Crystal; Space group; Case; Theory; Remark; Result; observed
KNaTl2Cl4; P2/m, No. 10; in the unit cell of KNaTl2Br4; DFT (PBEsol); -; "lowest optical phonon frequency at Γ (imaginary shown as negative) -35.53 cm⁻¹; ε_∞ (isotropic average) 3.103; n_avg (long-wavelength limit, mean over directions) 1.762"; -
Y2OS2; Cmc2_1, No. 36; -; MACE-MPA-0+D3(BJ) (machine-learned potential); -; enthalpy of formation -2.78 eV per atom; -
L12 Ni3Fe; Pm-3m; +2.4% biaxial strain in the (001) plane, other dimensions held; r2SCAN meta-GGA; -; "mean nearest-neighbour distance 2.515 Å; minimum first-shell coordination distance d_min of Ni 2.515 Å; d_max from Ni to its first coordination shell 2.544 Å"; -
CeCoGe3; I4mm, No. 107; uniaxial [100] strain of -0.5%; HSE06 hybrid DFT; -; "D(E) averaged from about 0.2 eV below to about 0.2 eV above E_F 0.411 states/eV per atom; elastic strain energy 0.039 meV per atom; tension-positive uniaxial stress -0.422 GPa"; -
In2GaAlAs4; P-4m2, No. 115; in the unit cell of In2GaAlSb4; BEEF-vdW; -; lowest optical phonon frequency at Γ (imaginary shown as negative) 47.91 cm⁻¹; -
HfZrSe2Te2; Cm, No. 8; (100)-plane biaxial strain: +1.5%; r²SCAN+D3(BJ); -; mean atomic volume 28.8 A^3/atom; -
Rb2TlInTe2; Pm, No. 6; -; r2SCAN meta-GGA; -; mean bond length at the Rb site for 6-fold coordination 3.708 Å; -
ZrIrLiAl; F-43m, No. 216; -; HSE12s; without LO-TO splitting; ω_max(Γ) 433 cm⁻¹; -
NiCoAl; Cmcm, No. 63; -; PET-OMat-S (machine-learned potential); -; lowest optical phonon frequency at Γ (imaginary shown as negative) 74.07 cm⁻¹; -
Ti3MoCuNi; I4/mmm; -; DFT (PBEsol); -; lowest optical phonon frequency at Γ (imaginary shown as negative) -33.86 cm⁻¹; -
YAgAl; P-62m; on the lattice of YCuAl; DFT-LDA; -; D(E) averaged from about 0.2 eV below to about 0.2 eV above E_F 0.455 states/eV per atom; -
ZnHfN2; R-3m; -; DFT (PBEsol); -; m_e* 0.57 m0; -
Ca6Se3O2; C2/m; -; evGW@r²SCAN; -; calculated direct gap E_g,dir 2.048 eV; -
Ga2AsSb; P3m1; +2.4% uniaxial strain along [11-20], other dimensions held; r2SCAN meta-GGA; -; calculated band-gap energy 0.00 eV; unstrained GaAs0.5Sb0.5 (alloy, F-43m): band gap 0.81 eV
BeSe; P4_2/mnm, No. 136; uniaxial [001] strain of +2%; PET-MAD-S 1.6 (machine-learned potential); -; "lowest optical phonon frequency at Γ (imaginary shown as negative) 49.01 cm⁻¹; average κ_L at 300 K 38.25 W/m·K; κ_ph(300 K) perpendicular to the c axis 32.06 W/m·K; phonon thermal conductivity along the c-axis at 300 K 50.64 W/m·K; isotopically pure lattice thermal conductivity κ_pure at 300 K, averaged over x, y and z 51.24 W/m·K"; -
Rb4RuO4; C2/m; -; HSE06 hybrid DFT; -; enthalpy of formation -1.19 eV per atom; -